Rb2OsO4 [P6_3/mcm] by r²SCAN => ΔE_f -1.55 eV/atom